Calculated properties

trigonal GaBNAs [#156]
functional: DFT (PBEsol)
cell volume per atom: 12.7 A^3/atom

rhombohedral ZrNb3C4 [#166]
functional: r2SCAN meta-GGA
E_f: -0.80 eV per atom

monoclinic Ga7AsSb6 [#8], Sn_Sb defect (site 3 of 6), site fraction 1/18
functional: r2SCAN meta-GGA
energy of substitution: 0.86 eV

Zr3SnO8 [R-3]
functional: PET-OMAD-S (machine-learned potential)
remark: doubtful: the cell and its end members may not have kept one structure
ΔE_mix vs. Pa-3 SnO2 and Pa-3 ZrO2: 87.81 meV per atom

(001)-oriented monoclinic ordered Ge0.5Si0.5O2 surface [#5], 12.7 Å slab
functional: PBE+D3(BJ)
remark: doubtful: it includes the strain energy of another functional's geometry
surface formation energy: 1.31 J m⁻²

(001)-oriented orthorhombic ordered W0.5Mo0.5 surface [#74], 4.4 Å slab
functional: DFT (PBE)
DOS near EF (about ±0.2 eV): 0.833 states/eV per atom

LaAlO3 [Imma], neutral La vacancy, 40-atom cell, from the pure elements
functional: DFT (PBEsol)
E_form: 12.46 eV

monoclinic ordered Na0.5Li0.5ScF4 [#10]
functional: SevenNet-0 (machine-learned potential)
E_f: -3.49 eV per atom

MoRuN2 [P63/mmc], neutral N vacancy, 32-atom cell, from the pure elements
functional: r2SCAN meta-GGA
E_form: -0.08 eV

hexagonal ordered TiSi0.5Ge0.5 [#187], Va_Ti⁰ defect, supercell of 36 atoms
functional: DFT (PBEsol)
average displacement of first-nearest-neighbor atoms away from the defect site: -0.196 Å
maximum host-atom displacement Δr_max: 0.251 Å

ZrTiAl2Sb2 [F222], neutral Ti vacancy, 36-atom cell, from the pure elements
functional: MACE-MPA-0 (machine-learned potential)
E_form: 1.73 eV

monoclinic ordered TaWGe0.5Si3.5 [#8], Al_Ge defect, site fraction 1/4
functional: DFT (PBE)
DOS near EF (about ±0.4 eV): 0.241 states/eV per atom

trigonal Ga3PAs2 [#156], Va_P⁰ defect, vs. pure elements, 24 atoms/cell
functional: PBE+D3
remark: doubtful: it includes the strain energy of another functional's geometry
E_form: 2.92 eV

(10-10)-oriented hexagonal cadmium(II) telluride surface, 12.1 Å slab
functional: BLYP
remark: doubtful: it includes the strain energy of another functional's geometry
surface formation energy: 0.11 J m⁻²

tetragonal HfZr2N3 [#139], W_Hf defect, site fraction 1/5
functional: r2SCAN meta-GGA
DOS near EF (about ±0.4 eV): 0.316 states/eV per atom

monoclinic NiPtAs4 [#14]
functional: DFT (PBEsol)
crystal density: 9.171 g cm⁻³
mean nearest-neighbour (NN) spacing: 2.391 Å
lattice parameter a: 5.847 Å
b-axis length: 5.852 Å
c: 5.858 Å
β (conventional cell): 90.01 degrees

orthorhombic CsCl (caesium chloride) [#65], Va_Cl⁰ defect, Cl-rich chemical potentials, 32 atoms per supercell, biaxial ε∥ = -3% in (110)
functional: DFT-LDA
E_form: 4.84 eV

NiTeSe [P3m1], S substituting for Te, 1 in 9
functional: DFT (PBEsol)
DOS near EF (about ±0.4 eV): 0.483 states/eV per atom

cubic Fe3Cu [#221]
functional: DFT-LDA
DOS near EF (about ±0.4 eV): 1.026 states/eV per atom
DOS spin polarization near EF: 12.27 %
highest spin moment of any atom: 1.714 μ_B

(11-20)-oriented trigonal PdAgCuIn surface [#156], 9.1 Å slab
functional: PET-OMat-S (machine-learned potential)
surface formation energy: 0.60 J m⁻²

monoclinic Y3In2Al2GaN8 [#8], Ga_i⁰ defect, vs. pure elements, 32 atoms/cell
functional: PET-OMat-S (machine-learned potential)
E_form: 4.47 eV

orthorhombic TaW3Si8 [#47]
functional: DFT (PBE)
DOS near EF (about ±0.4 eV): 0.214 states/eV per atom

rhombohedral Zr2MoRh3 [#166], Nb_Zr defect, -1.5% (0001) biaxial strain ({111} of the parent cubic lattice), 1 out of 8 replaced
functional: DFT (PBE)
energy of substitution: 0.93 eV

tetragonal ordered Hf0.25Zr0.75O2 [#121]
functional: MACE-MPA-0 (machine-learned potential)
cell volume per atom: 11.7 A^3/atom